At the RPBE level, an isolated Ir adatom on W(110) under 1.5% biaxial tensile strain (remark: not checked against measurements) shows a surface migration energy by the hopping mechanism, easiest direction of 0.802 eV.

At the DFT (r2SCAN) level, a Zn atom (neighbours O at 1.94, 1.97, 2.02 and 2.06 Å; H at 1.81 Å; nearest metal Ga at 2.85 Å; 1.81 Å from the defect) at interstitial H (charge 0; as H on metal; nearest metals Zn at 1.8 Å, Zn at 1.9 Å, Ga at 2.5 Å, Zn at 2.8 Å and Ga at 3.2 Å) in InGaZnO<sub>4</sub> quenched into the amorphous state at 3 K ps⁻¹ (remark: a learned potential made the glass; the structure isn't a minimum in HSE06; this form is never the stable one in HSE06) shows a local s spin magnetization inside the PAW sphere of -0.015 electrons, a n<sub>p</sub>↑ − n<sub>p</sub>↓ within the atomic PAW sphere of -0.006 electrons and a d spin density integrated over the atom's PAW sphere of 0.080 electrons.

According to DFT (r2SCAN), a Ga atom (bonded to 5 O; 3.58 Å from the defect) at an O vacancy holding one H (charge +1; as H on metal; the missing O was bonded to 3 Ga; nearest metals Ga at 1.7 Å, Ga at 2.5 Å, Ga at 2.6 Å, Ga at 3.6 Å and Ga at 3.6 Å) in Ga<sub>2</sub>O<sub>3</sub> in the amorphous state (remark: such values missed their lab check; a learned potential made the glass; includes a lasting rearrangement of the glass) has a ⁷¹Ga QCC (C_Q) of -17.0 MHz and a quadrupolar asymmetry parameter η<sub>Q</sub> of 0.84.

At the transition-state theory on rev-vdW-DF2//r²SCAN+rVV10 level, the reaction HfCl4 → HfCl3* + Cl* (opening one of the surface's Si-O bonds) on (101)-oriented α-cristobalite SiO<sub>2</sub> with surface Si–H species at an areal density of 4.9 nm⁻² (in-plane cell area 1.63 nm², pressure of the gas 10 Pa) (remark: this method missed its lab check on sticking probabilities; the product can fall back, so it assumes a further step that takes 1 s; with estimated vibrations) shows a log10 of the net rate per site in s⁻¹ at 150 °C, ignoring competing reactions of -23.3, a log10 of the net rate per site in s⁻¹ at 250 °C, ignoring competing reactions of -21.5, a log10 of the net rate per site in s⁻¹ at 350 °C, ignoring competing reactions of -20.2 and a log10 of the net rate per site in s⁻¹ at 450 °C, ignoring competing reactions of -19.3.